Simulation summary

ωB97M-V/SMD//B3LYP-D4 run on Si-Ge bond breaking by HF2⁻(aq) in SiGe modeled as a Si(SiH3)2(OH)-GeH3 cluster, 1 M etchant, 3 more waters treated explicitly, associative channel (remark: this method missed its lab check; no saddle was found, so a constrained structure stands in for it) finished: Gibbs energy of the second transition state relative to the separated reactants (Si-Ge breaks, 25 °C) = 57.3 kJ/mol
PBE0-D3(BJ) run on the gas-phase reaction NbCl4 → NbCl3 + Cl (remark: not checked against measurements) finished: bond dissociation enthalpy at 298 K = 402.4 kJ/mol, reaction entropy at 298 K and 1 bar = 142 J/(mol K)
harmonic transition-state theory on optB88-vdW//rev-vdW-DF2 run on the reaction CH3CCHC(CH2)O* → CH2CCHC(CH2)O* + H* on Mo(110) (remark: the same calculation in rev-vdW-DF2 missed its lab check on barriers) finished: log10 of the forward rate constant in s⁻¹ (200 °C) = 8.3, log10 of the forward rate constant in s⁻¹ (300 °C) = 9.1, log10 of the forward rate constant in s⁻¹ (400 °C) = 9.7, log10 of the backward rate constant in s⁻¹ (300 °C, per site at unit coverages) = 6.6
r²SCAN+rVV10 run on polar orthorhombic (Pca21) Hf0.5Zr0.5O2 with Al on 12.5% of the cation sites, Ge on 6.25% of the cation sites and compensating vacancies on 3.12% of the O sites, stress-free, one quasi-random Hf13Zr13Al4Ge2O62 cell, single domain, axis 1 the long one and 3 along the polarization as counted from fluorite (remark: not checked against measurements; the polar phase is strongly distorted) finished: piezoelectric constant e33 = -1.71 C/m², piezoelectric constant e31 = -1.83 C/m², piezoelectric constant e32 = -1.34 C/m², piezoelectric constant e15 = -0.32 C/m², piezoelectric constant e24 = 0.27 C/m²
rev-vdW-DF2 run on Ru(acac)(CO)2 adsorbed on Ru/Si-terminated CsCl-type RuSi(110), acac: acetylacetonate finished: longest Ru-C bond length within the adsorbate = 2.00 Å
HSE06 band edges on the r²SCAN+rVV10 line-up run on a shorted capacitor of tetragonal (P4mm) BaTiO3 (001) between Fe(001) electrodes, 17 cation planes thick, ending in BaO, bcc Fe strained to fit the film, abrupt single-domain model (remark: this method missed its lab check; sensitive to the k-mesh; carriers spilled into the film in r2SCAN+rVV10, so barriers and fields reflect a pinned band edge, not the interface) finished: electron barrier (interface that the polarization points away from) = 0.17 eV, electron barrier (interface that the polarization points toward) = 0.20 eV, hole barrier (interface that the polarization points away from) = 3.14 eV, hole barrier (interface that the polarization points toward) = 3.11 eV
r²SCAN-D4/SMD//B3LYP-D4 with no outer waters run on aqueous half-reaction [WO2(OH)2(H2O)2] + H⁺ + e⁻ ⇌ [WO(OH)3(H2O)2] (remark: the same calculation in ωB97M-V/SMD missed its lab check; the method's mean absolute error on like measurements is 0.26 V) finished: standard reduction potential vs SHE = -0.89 V
r²SCAN+rVV10 run on one H atom on free-standing graphene with a single C vacancy, at the transition state for passing through (remark: the spin state depends on the k-mesh) finished: net spin moment = 1 μB
transition-state theory on ωB97M-V//r²SCAN+rVV10 run on a-Al2O3 (7.2 OH/nm²), Mo(CO)6 adsorbed on a full inhibitor layer of acetylacetone (enol) (bound by Hacac + OH* → C5H7O2* + H2O; 3.6 per nm²), less one molecule per cell,, lateral cell area 1.11 nm², under 10 Pa of gas (remark: not checked against measurements; one patch of a glass that a learned potential made; the slab has a lower form; with estimated vibrations) finished: log10 of the equilibrium fractional coverage by the intact molecule, ignoring reactions (250 °C) = -8.2
r2SCAN run on BN in F-43m, W on B's site, neutral, 1 unpaired electron finished: displacement of W from the lattice site = 0.14 Å
BEEF-vdW on rev-vdW-DF2 geometries run on bare Au(111), ordered monolayer of the phosphonic acid C6H7O3P (R-PO(OH)2 → RPO3H* + ½ H2, R = phenyl), 3.92 molecules per nm², 2 per cell (remark: not checked against measurements; without the herringbone reconstruction) finished: reaction energy per molecule (from the uncoated surface and the gas, negative if favourable) = -0.19 eV, work function of the uncoated surface = 5.39 eV
HSE06 on r²SCAN geometries run on amorphous InGaZnO4 quenched at 270 K/ps, O atom (bonded to 3 Ga at 1.86 to 1.91 Å), quenched structure 2, no defects (remark: such values missed their lab check; a learned potential made the glass) finished: quadrupole coupling C_Q of ¹⁷O = 5.50 MHz
r²SCAN+rVV10 run on B1 MgO with 2 substitutional Be on the Mg sublattice per 16-formula-unit supercell, one special quasirandom structure, (111) film biaxially strained by -1%, space group P1, pseudocubic a ≤ b ≤ c (remark: not checked against measurements; includes local shifts around the defects) finished: mean polar displacement of Mg along a = 0.025 Å, mean polar displacement of Mg along b = 0.025 Å, mean polar displacement of Mg along c = 0.010 Å, ionic polarization from formal charges = 18.9 μC/cm²
r2SCAN run on cubic Y2O3 in Ia-3, Sb on Y's site, charge 0, on the Y site with 6 O at 2.28 Å (remark: such values missed their lab check, which had only other elements) finished: initial-state Y 3d binding-energy shift from the perfect crystal (mean over 3 atoms 3.5 Å from the defect's centre) = 0.11 eV, initial-state Y 3d binding-energy shift from the perfect crystal (mean over 3 atoms 3.6 Å from the defect's centre) = -0.12 eV, initial-state Y 3d binding-energy shift from the perfect crystal (mean over 3 atoms 4.0 Å from the defect's centre, the lower in value of 2 sorts there) = -0.08 eV, initial-state Y 3d binding-energy shift from the perfect crystal (mean over 2 atoms 4.0 Å from the defect's centre, the higher in value of 2 sorts there) = 0.15 eV
HSE06 run on interstitial O2 in amorphous InGaZnO_x (In:Ga:Zn = 3:1:2), site by a void, relaxed structure for q = 0: triplet O2, zero metal coordination on each O (remark: a learned potential made the glass; not checked against measurements, and a related check on crystals missed; one site in one model; includes a lasting rearrangement of the glass) finished: effective correlation energy U = 0.96 eV
r2SCAN run on a-GaZnO (Ga:Zn = 1:1), H atom (neighbours Zn at 2.08 Å (which has 3 O); nearest O at 2.37 and 2.62 Å; H at 0.764 Å) at an O vacancy holding two H (charge +1; as H2; the missing O was bonded to 2 Ga and 2 Zn; nearest metals Ga at 1.9 Å, Zn at 2.4 Å, Zn at 3.0 Å, Zn at 3.0 Å and Ga at 3.1 Å) (remark: a learned potential made the glass; this form is never the stable one in HSE06) finished: net s spin on the atom (in its PAW sphere) = 0.013 electrons
TASK on r²SCAN geometries run on hexagonal SiC (4H, P6₃mc) containing 7.6×10²⁰ P atoms/cm³ in place of 1.56% of the C atoms, periodic supercell, dopant charge state q = 0, h site next to 4 Si, undoped r2SCAN cell parameters, site point group 3m, SOC not included (remark: not checked against measurements; another form is close in energy, and other methods may prefer it) finished: Fermi level above the conduction band edge (undoped host with as many electrons in rigid bands) = 0.336 eV, density of states at the Fermi level (undoped host with as many electrons in rigid bands) = 5.2e+21 per eV per cm³
PBE0-D4//rev-vdW-DF2 run on solid W(C4H6)(CO)4 (C4H6 has SMILES C=CC=C), hypothetical P-1 molecular crystal with 2 formula units in the primitive cell, packing taken from the Cr analog (remark: the same calculation in rev-vdW-DF2 missed its lab check on differences between like compounds; melting and decomposition are ignored; this method overstates metal-organics' vapor pressures, on average over tenfold) finished: log10 of the vapor pressure in Pa (0 °C) = 0.9, log10 of the vapor pressure in Pa (25 °C) = 2.1, log10 of the vapor pressure in Pa (50 °C) = 3.2, log10 of the vapor pressure in Pa (100 °C) = 4.8, sublimation temperature at a vapor pressure of 1 Torr = 298 K
rev-vdW-DF2//r²SCAN+rVV10 run on a-Si2N2O surface with 1.7 NH2 nm⁻², 3.4 OH nm⁻² and 3.4 NH nm⁻², reaction O-H* + Hf(NMe2)4 → O-Hf(NMe2)3* + HNMe2 (with further changes of bonds; Hf(NMe2)4 = tetrakis(dimethylamido)hafnium), 1.18 nm² of surface per supercell (remark: not checked against measurements; its edge-sharing tetrahedra may be unusually reactive; one patch of a glass that a learned potential made; other bonds change too; the slab has a lower form) finished: reaction energy (from the separated reactants to the adsorbed products) = -1.89 eV, reaction energy (from the separated reactants to the separated products) = -1.44 eV, desorption energy of the gaseous product = 0.46 eV
PBE0-D3(BJ)//ωB97X-D3(BJ) run on SnH2I2 → SnH2I + I (gas phase) (remark: not checked against measurements) finished: bond dissociation energy at 0 K = 2.65 eV
RPBE//rev-vdW-DF2 run on HCO* → CH* + O* on Ni/Si-terminated NiSi(111) (remark: not checked against measurements) finished: reaction energy (each species adsorbed separately) = -0.87 eV
B2GP-PLYP-D3(BJ)//ωB97X-D3(BJ) run on LuO + F⁺ + 2e⁻ channel in the electron ionization of gas-phase LuOF (remark: not checked against measurements) finished: thermochemical threshold energy at 0 K = 23.00 eV
HSE06 on r²SCAN geometries run on Si in Fd-3m, slip by 1/6[11-2] on (111), glide-set plane, n-type with a carrier density of 10×10²⁰ cm^-3 (remark: not checked against measurements) finished: unstable stacking fault energy (relaxed only along the normal) = 2006 mJ/m², fault energy after the whole slip (relaxed only along the normal) = 63.1 mJ/m²
optB86b-vdW run on MoS2 (3 layers, stacked AbA BcB CaC), stacking written from the bottom layer up, anion sites capitalized (remark: not checked against measurements) finished: mean electrostatic potential at layer 2's atoms minus layer 1's (from the bottom) = -50.2 mV, mean electrostatic potential at layer 3's atoms minus layer 2's (from the bottom) = -66.2 mV